conversion of adsorbed HCOOH to adsorbed HCOO plus adsorbed hydrogen on Ru(0001) covered beforehand by 1.3 hfac per nm², 1.59 nm² cell, hfac: hexafluoroacetylacetonate; optB88-vdW//rev-vdW-DF2 (remark: the same calculation in rev-vdW-DF2 missed its lab check on clean surfaces' barriers; any barrier to entering the layer is left out); E$_a$,app (from the gas-phase reactant) -0.64 eV
decomposition of surface-bound HCHO to surface-bound CH$_2$ and O on Mo(110) with 1.8 coadsorbed CH$_2$CHCHCH$_2$ per nm², slab area 1.12 × 10⁻¹⁴ cm² per cell; RPBE//rev-vdW-DF2 (remark: the layer has a lower arrangement that the search missed; any barrier to entering the layer is left out); E$_a$,app (from the gas-phase reactant) -1.09 eV
the reaction SiH3CH3* → SiH2CH3* + H* on Si-terminated tetragonal MoSi2(112) precovered with 6.5 Br per nm², 1.24 nm² cell; rev-vdW-DF2 (remark: this method missed its lab check on clean surfaces' barriers; the layer has a lower arrangement that the search missed; the surface itself rearranges; the layer rearranges into a higher form than its reference, and a lower one may exist); E$_a$,app (from the gas-phase reactant) 0.89 eV
reaction Ir(EtCp)(cod)* → Ir(cod)* + (EtCp)* on Ir(211) precovered with 7.7 NH per nm², 1.82 nm² cell, cod: 1,5-cyclooctadiene; r2SCAN+rVV10//rev-vdW-DF2 (remark: the same calculation in rev-vdW-DF2 missed its lab check on clean surfaces' barriers; the saddle has no imaginary mode on a rigid slab; any barrier to entering the layer is left out; DFT didn't follow the whole path); E$_a$,app (from the gas-phase reactant) -0.16 eV
SiH$_3$N(CH$_3$)$_2$* → N(CH$_3$)$_2$* + SiH$_3$* on the (111) face of NiSi, Ni/Si-terminated, with 1.9 Cp nm⁻² preadsorbed, slab area 1.54 × 10⁻¹⁴ cm² per cell; optB88-vdW//rev-vdW-DF2 (remark: the same calculation in rev-vdW-DF2 missed its lab check on clean surfaces' barriers; a lower path, on which other bonds change too, may exist; any barrier to entering the layer is left out); E$_a$,app (from the gas-phase reactant) -0.45 eV
loss of one Cl atom from adsorbed RhCl(CO)$_2$ to the Rh(111) surface, leaving Rh(CO)$_2$* and Cl*, at a zinc precoverage of 15.9 atoms per nm², slab area 1.01 × 10⁻¹⁴ cm² per cell; optB88-vdW//rev-vdW-DF2 (remark: the same calculation in rev-vdW-DF2 missed its lab check on clean surfaces' barriers); E$_a$,app (from the gas-phase reactant) -2.22 eV; transition-state energy relative to that on the clean surface, both referenced to the gas phase 1.08 eV
reaction CoCp(CO)2* → Co(CO)2* + (Cp)* on Co/Si-terminated CoSi(100) precovered with 1.9 (Cp) per nm², slab area 1.56 × 10⁻¹⁴ cm² per cell; RPBE//rev-vdW-DF2 (remark: the barrier may be far too high, as the path may not begin at the reactant's lowest pose); E$_a$,app (from the gas-phase reactant) 0.84 eV
dissociation of adsorbed SiH$_3$Cl into adsorbed SiH$_3$ and adsorbed Cl on the Si-terminated (10$\bar{1}$2) surface of NbSi$_2$ precovered with 9.1 Cl per nm², slab area 1.53 × 10⁻¹⁴ cm² per cell; RPBE//rev-vdW-DF2 (remark: the layer has a lower arrangement that the search missed; the barrier may be too high, as the path starts above the reactants' lowest state; the surface itself rearranges; counts from the reactant's rearranged layer; the top may be too high, as its layer is in a higher form than the reactant's; the search may have missed a lower arrangement of the layer; may include a further rebuilding of the surface); E$_a$,app (from the gas-phase reactant) 3.40 eV
the reaction W(CH3)6* → W(CH3)5* + CH3* on Si-terminated tetragonal WSi2(112) precovered with 14.5 Si per nm², 1.24 nm² cell; RPBE//rev-vdW-DF2 (remark: the search may have missed a lower arrangement of the layer); E$_a$,app (from the gas-phase reactant) 0.93 eV
the reaction Si2Cl6* → 2 SiCl3* on Si-terminated IrSi(011) (axes b < a < c) precovered with 2.5 CH2CHCH2 per nm², 1.57 nm² cell; RPBE//rev-vdW-DF2 (remark: the barrier may be too high, as the path starts above the reactants' lowest state; the barrier may be too low, as DFT didn't follow the whole path); E$_a$,app (from the gas-phase reactant) 3.64 eV
the reaction Si(CH3)3(OCH(CH2N(CH3)2)(CH3))* → dmap* + Si(CH3)3* on Ni(111), dmap: 1-dimethylamino-2-propoxide; RPBE//rev-vdW-DF2; E$_a$,app (from the gas-phase reactant) 2.64 eV
reaction I2* → 2 I* on Si-terminated MnP-type RhSi(011) (axes b < a < c) precovered with 17.7 F per nm², slab area 1.58 × 10⁻¹⁴ cm² per cell; r2SCAN+rVV10//rev-vdW-DF2 (remark: the same calculation in rev-vdW-DF2 missed its lab check on clean surfaces' barriers; the surface itself rearranges; the layer rearranges into a lower form than its reference; may include a further rebuilding of the surface; only an estimate, as no saddle converged); E$_a$,app (from the gas-phase reactant) 2.22 eV